formula & symmetry & system & theory & remark & substitution energy [eV] \\
\hline
Ir2PtNiSi4 & No. 6 & Sb incorporated on the Si sublattice (site 2 of 4), site fraction 1/16 & MACE-MPA-0 (machine-learned potential) & - & 1.44 \\
Cd6S5Se & No. 164 & As incorporated on the S sublattice (site 2 of 3), site fraction 1/15 & PBE+D3 & doubtful: it includes the strain energy of another functional's geometry & 1.94 \\
HfTiN & No. 65 & Pb incorporated on the Ti sublattice, site fraction 1/8 & WC & doubtful: it includes the strain energy of another functional's geometry & 4.77 \\
KBiTe2 & No. 166 & P incorporated on the Te sublattice, doped at 1 in 14, biaxially strained by -0.8% in the (0001) plane & MACE-MPA-0 (machine-learned potential) & - & 1.38 \\